Simulation summary

Q: What does RPBE give for diffusion of Pt along the coincidence interface between Rh(111) and Ti-terminated TiN(111) (16:13 surface unit cells, twist angle 13.9°, in-plane strain in TiN of -0.4% and -0.4%) (remark: the same calculation in r2SCAN missed its lab check; an idealized interface; metastable, as the host can rebuild around the defect)?
A: The energy of the Pt_Rh–V_Rh pair relative to the most stable Pt state there is 1.30 eV.